DFT results

| crystal | space group | system | experiment | functional | remark | surface energy σ [J/m²] |
|---|---|---|---|---|---|---|
| RuNiSi2 (001) | P2_1, No. 4 | 9.1-Å-thick slab | - | DFT-PBEsol | - | 2.13 |
| beta-Co (110) | - | 8.6-Å-thick slab | Co (Fm-3m): mean surface energy = 1.95 J/m² (solid at melting point) | DFT-PBEsol | - | 2.90 |
| L12 PtAu3 (111) | - | 9.3-Å-thick slab | - | DFT-PBE | - | 1.20 |
| TaW2Mo2 (110) | I4/mmm, No. 139 | 6.8-Å-thick slab | - | SevenNet-0 (machine-learned potential) | - | 3.03 |
| ordered Hf0.5Ti0.5O2 (100) | Pmn2_1, No. 31 | 3.9-Å-thick slab | - | DFT-PBE | - | 0.42 |
| TaWO4 | Cmmm | (100) surface, 3.5 Å film | - | DFT-PBEsol | - | 1.36 |
| HfWN2O2 (010) | Pc, No. 7 | 15.1-Å-thick slab | - | DFT-PBEsol | doubtful | 0.85 |
| D019 Ti3Sn (0001) | - | 4.8-Å-thick slab | - | AM05 | doubtful: it includes the strain energy of another functional's geometry | 1.76 |
| rutile TiO2 (110) | - | 6.5-Å-thick slab | TiO2 (rutile, P42/mnm): mean surface energy = 2.2 J/m² (anhydrous surface) | DFT-r2SCAN | - | 0.51 |
| SiPb (11-20) | P6_3mc, No. 186 | 8.8-Å-thick slab | - | DFT-PBE | - | 0.53 |
| Al2Se3 | Cc | (010) surface, 6.7 Å film | - | CHGNet 0.3.0 (machine-learned potential) | - | 0.02 |
| LaBiAl2O6 (100) | I-42m, No. 121 | 5.4-Å-thick slab | - | DFT (LDA) | doubtful: it includes the strain energy of another functional's geometry | 1.26 |
| ordered Ta0.5Nb0.5N (100) | Imm2, No. 44 | 5.8-Å-thick slab | - | DFT-PBEsol | - | 3.53 |
| In3P2Sb | P3m1 | (11-20) surface, 8.7 Å film | - | PET-OMat-S+D3(BJ) (machine-learned potential) | - | 0.60 |
| tetragonal WSi2 | I4/mmm | (001) surface, 11.7 Å film | - | DFT-PBE | doubtful: it includes the strain energy of another functional's geometry | 2.52 |
| Na2Au (101) | I4/mcm, No. 140 | 4.3-Å-thick slab | - | r2SCAN+SOC | doubtful: it includes the strain energy of another functional's geometry | 0.39 |
| WC-type ZrS (11-20) | P-6m2, No. 187 | 5.2-Å-thick slab | - | PET-OMat-S (machine-learned potential) | - | 1.30 |
| HfCo2Si (110) | P4/mmm, No. 123 | 5.9-Å-thick slab | - | DFT-PBEsol | - | 1.87 |
| Cs2CuNbSe4 (100) | Fddd, No. 70 | 7.1-Å-thick slab | - | MACE-MPA-0 (machine-learned potential) | - | 0.65 |
| ZrReSi (10-10) | P-62m, No. 189 | 12.0-Å-thick slab | - | SevenNet-0 (machine-learned potential) | - | 2.50 |
| MgZnTe2 | P3m1 | (11-20) surface, 8.9 Å film | - | DFT-PBE | - | 0.22 |
| RhPbBi | Ima2 | (010) surface, 13.4 Å film | - | DFT-PBEsol | - | 0.57 |
| LiF (110) | - | 4.3-Å-thick slab | LiF (Fm-3m): surface energy = 0.34 J/m² (single crystal, solid-vapour) | DFT-r2SCAN | - | 0.99 |
| LiAg2Ga | Fm-3m | (110) surface, 6.6 Å film | - | DFT-PBE | doubtful: it includes the strain energy of another functional's geometry | 0.88 |
| eta-AuSn4 (001) | Ccce, No. 68 | 13.3-Å-thick slab | - | DFT-PBE | - | 0.45 |
| TiMoSi2 (010) | P2_1/m, No. 11 | 7.9-Å-thick slab | - | PET-OMat-S (machine-learned potential) | - | 1.86 |
| LaNiSi2 | Cmcm | (001) surface, 6.1 Å film | - | DFT-PBEsol | - | 1.55 |
| ZnO (110) | F-43m, No. 216 | 11.3-Å-thick slab | - | WC | doubtful: it includes the strain energy of another functional's geometry | 1.02 |
| LuIn3 (111) | Pm-3m, No. 221 | 5.2-Å-thick slab | - | BLYP | doubtful: it includes the strain energy of another functional's geometry | 0.40 |
| ordered In0.8Al0.2P (100) | I-4, No. 82 | 4.6-Å-thick slab | - | PET-OMAD-S (machine-learned potential) | - | 1.04 |
| Cd2SeTe | P3m1 | (11-20) surface, 8.9 Å film | - | DFT-PBE | doubtful: it includes the strain energy of another functional's geometry | 0.17 |
| CaCl2 (110) | Fm-3m, No. 225 | 7.0-Å-thick slab | - | rev-vdW-DF2 | - | 0.45 |